DFT results

## RuAl (Pm-3m), Fe on Al's site
RPBE results
local magnetic moment of the Fe defect atom, positive when parallel to the cell's total moment: 2.51 μB

## NiSi (nickel monosilicide) (Pnma), silicon-site iron
DFT (PBEsol) results
local magnetic moment of the Fe defect atom, positive when parallel to the cell's total moment: 2.84 μB

## TiSi2 (titanium disilicide) (Fddd), titanium-site iron, lattice parameters ordered a < b < c
RPBE results
remark: it's magnetic in only some functionals
local magnetic moment of the Fe defect atom, positive when parallel to the cell's total moment: 0.00 μB

## Al3Sc (Pm-3m), Fe on Al's site
DFT (PBEsol) results
local magnetic moment of the Fe defect atom, positive when parallel to the cell's total moment: 1.89 μB

## CoSi (cobalt monosilicide) (P2_13), cobalt-site iron
RPBE results
remark: it's magnetic in only some functionals
local magnetic moment of the Fe defect atom, positive when parallel to the cell's total moment: 0.00 μB